Crystal & Symmetry & Case & Functional & Remark & Result & experiment \\
\hline
Fe$_5$Pt$_4$Ni$_7$ & Pmmm, no. 47 & point defect Zn$_\text{Ni}$ (site 1 of 5), Zn doping level: 7.14% & PBEsol & - & DOS near E$_F$ (about ±0.4 eV) 0.898 states/eV per atom; spin polarization P close to the Fermi level -49.65 %; net spin magnetization integrated over the cell 40.66 μB; maximum site-projected spin moment 3.028 μB & - \\
WAl$_5$ & P6$_3$22, no. 182 & point defect Lu$_\text{W}$, 1-in-8 replacement & r²SCAN & - & DOS near E$_F$ (about ±0.4 eV) 0.236 states/eV per atom & - \\
NbTi$_2$SiC$_4$ & Pm, no. 6 & - & r²SCAN & doubtful: the cells may differ in a second way, such as a distortion that only some of them made, so their differences needn't come from the stated change & DOS near E$_F$ (about ±0.4 eV) 0.361 states/eV per atom & - \\
I (elemental iodine) & P2/c, no. 13 & point defect v$_\text{I}^{0}$ (site 2 of 2), 32-atom cell, chemical potentials of the pure elements & HSE06+D3(BJ) & doubtful: it includes the strain energy of another functional's geometry & formation enthalpy 1.74 eV & - \\
OsRuP4 & P2/m & Co substituting for Ru, 1 in 8 & r2SCAN+rVV10 & - & net spin magnetization integrated over the cell 1 μB; maximum site-projected spin moment 0.780 μB & - \\
V2W3N5 & P-6m2 & neutral V vacancy, 40-atom cell, from the pure elements & HSE06 & doubtful: it includes the strain energy of another functional's geometry & formation enthalpy 3.22 eV & - \\
Zn$_8$S$_3$Se$_3$Te$_2$ & P3m1, no. 156 & point defect Se$_\text{Te}^{0}$ (site 1 of 2), 48-atom cell, chemical potentials of the pure elements & vdW-DF3-opt1 & doubtful: it includes the strain energy of another functional's geometry & formation enthalpy -0.79 eV & - \\
Ta$_4$NbC$_5$ & - & (001)-cut slab, ≈9-Å-thick layer & HISS & - & computed band gap 0.00 eV & - \\
Cs3RbCu2As2 & Pm & Ba substituting for Rb, 1 in 4 & PBEsol & - & ΔE$_{sub}$ -0.07 eV & - \\
Sr$_2$Ag$_4$SbAs$_3$ & P$\bar{4}$m2, no. 115 & point defect v$_\text{As}^{0}$ (8-fold site), 30-atom supercell & r²SCAN & - & DOS near E$_F$ (about ±0.4 eV) 0.232 states/eV per atom & - \\
TiPdIn & P6$_3$/mmc, no. 194 & point defect N$_\text{i}^{0}$, 36-atom supercell & BEEF-vdW & - & DOS near E$_F$ (about ±0.4 eV) 0.721 states/eV per atom & - \\
Co3NiCu3 & Fmm2 & - & r²SCAN & - & mean atomic volume 11.1 Å^3/atom & - \\
V$_5$Pd(100) surface & C2/m, no. 12 & 4.4 Å slab & r2SCAN+D3(BJ) & doubtful: it includes the strain energy of another functional's geometry & specific surface energy 3.12 J m-2 & - \\
(010) Na₃HoCl₆ surface & P2₁/c, no. 14 & 3.6 Å thick layer & PBEsol & - & mean nearest-neighbour distance 2.553 Å; height difference between the highest and lowest nuclei in the film 2.782 Å; minimum atomic pair distance r$_{min}$ 2.508 Å & - \\
ScNbGe & P4/nmm & - & PBEsol & without LO-TO splitting & maximum zone-center phonon frequency (no LO-TO splitting) 273 cm-1 & - \\
InSb (indium monoantimonide) & P3m1, no. 156 & point defect Mo$_\text{In}$, 1-in-18 replacement & r²SCAN & - & a-axis lattice constant 4.626 Å; lattice constant c 7.585 Å; doped-site bond distance d$_{avg}$, averaged over the 4 nearest neighbours 2.711 Å; change in average atomic volume -0.246 % & - \\
W$_3$Mo$_2$S$_5$Se$_5$ & Cm, no. 8 & - & optB88-vdW & doubtful: it includes the strain energy of another functional's geometry & formation enthalpy -0.78 eV per atom & - \\
RbGeF$_2$Cl(010) surface & P2$_1$/m, no. 11 & 9.0 Å slab & PBEsol & - & specific surface energy 0.15 J m-2 & - \\
Ge3Si & R3m & neutral Si-on-Ge antisite (site 3 of 6), 72-atom cell & GFN1-xTB (tight binding) & - & computed max. energy gap near E$_F$ 0.208 eV; computed highest occupied to lowest unoccupied eigenvalue gap 0.208 eV & - \\
C14 SmOs$_2$ & - & - & PBEsol & - & a-axis lattice constant 5.294 Å; lattice constant c 8.788 Å; density 16.53 g/cc; mean nearest-neighbour distance 2.777 Å; minimum atomic pair distance r$_{min}$ 2.587 Å & a = 5.336, c = 8.879 Å (C14) \\
MgPbSSe(11$\bar{2}$0) surface & P$\bar{6}$m2, no. 187 & 3.9 Å slab & PBEsol & - & conduction band minimum below the vacuum level 3.38 eV & - \\
Nb2WCrC2 & P4mm & neutral W vacancy, 24-atom cell & MGGAC & - & DOS near E$_F$ (about ±0.4 eV) 0.449 states/eV per atom & - \\
TiTaO$_4$ & P2/c, no. 13 & - & r²SCAN & - & DOS near E$_F$ (about ±0.4 eV) 0.278 states/eV per atom; spin polarization P close to the Fermi level 94.00 %; maximum site-projected spin moment 0.710 μB & - \\
CoPd & - & (0001)-cut slab, ~8 Å slab cut parallel to the {111} planes of the cubic parent structure & r²SCAN & - & DOS near E$_F$ (about ±0.2 eV) 0.808 states/eV per atom; spin polarization P close to the Fermi level -53.37 %; maximum site-projected spin moment 2.044 μB & - \\